Relaxed structures from a DFT study of gaseous TeH(NiPr2); name: (diisopropylamido)hydridotellurium

They can include metastable forms and fragments. An ion may have rearranged or come apart. Learned potentials proposed many of the starting structures.

The neutral form of TeH(NiPr2) (6 C, 15 H, 1 N and 1 Te atoms, singlet), relaxed in ωB97X-D3(BJ):
23
pbc="F F F"
Te 0.702 1.185 -1.878
H -0.625 0.565 -2.68
C -0.252 2.303 1.232
C -0.609 0.883 0.791
C -2.029 0.828 0.221
N 0.435 0.335 -0.093
C 0.77 -1.091 0.058
C -0.065 -2.041 -0.807
C 2.265 -1.325 -0.161
H -0.977 2.67 1.977
H 0.754 2.328 1.676
H -0.269 2.995 0.376
H -0.58 0.243 1.69
H -2.117 1.477 -0.665
H -2.759 1.181 0.968
H -2.312 -0.193 -0.073
H 0.555 -1.32 1.116
H -1.142 -1.919 -0.623
H 0.124 -1.857 -1.877
H 0.199 -3.09 -0.596
H 2.858 -0.658 0.483
H 2.529 -2.369 0.072
H 2.545 -1.132 -1.209

The cation of TeH(NiPr2) (6 C, 15 H, 1 N and 1 Te atoms, charge +1, doublet), relaxed in ωB97X-D3(BJ):
23
pbc="F F F"
Te 0.949 1.203 -1.84
H -0.186 2.391 -1.684
C -0.364 2.011 1.329
C -0.782 0.724 0.617
C -2.104 0.85 -0.14
N 0.314 0.237 -0.256
C 0.924 -1.069 0.075
C -0.057 -2.194 -0.277
C 2.278 -1.259 -0.594
H -1.132 2.282 2.068
H 0.592 1.882 1.858
H -0.267 2.852 0.626
H -0.891 -0.068 1.373
H -2.093 1.684 -0.857
H -2.91 1.051 0.581
H -2.348 -0.077 -0.679
H 1.068 -1.041 1.169
H -1.022 -2.075 0.234
H -0.233 -2.224 -1.363
H 0.371 -3.158 0.033
H 2.977 -0.443 -0.354
H 2.729 -2.194 -0.232
H 2.187 -1.364 -1.689

The anion of TeH(NiPr2) (6 C, 15 H, 1 N and 1 Te atoms, charge -1, doublet), relaxed in ωB97X-D3(BJ):
23
pbc="F F F"
Te -2.66 -2.584 0.542
H -1.822 -3.175 -0.767
C -0.967 1.072 1.679
C -0.699 1.064 0.166
C -1.003 2.42 -0.467
N 0.696 0.727 -0.053
C 0.924 -0.705 -0.116
C 0.707 -1.167 -1.565
C 2.338 -1.021 0.367
H -2.018 1.341 1.867
H -0.808 0.07 2.105
H -0.311 1.8 2.186
H -1.366 0.288 -0.26
H -0.364 3.204 -0.026
H -2.06 2.696 -0.312
H -0.81 2.396 -1.552
H 0.183 -1.252 0.502
H -0.329 -0.978 -1.884
H 1.401 -0.647 -2.247
H 0.876 -2.254 -1.638
H 2.476 -0.689 1.408
H 2.532 -2.105 0.323
H 3.085 -0.501 -0.258
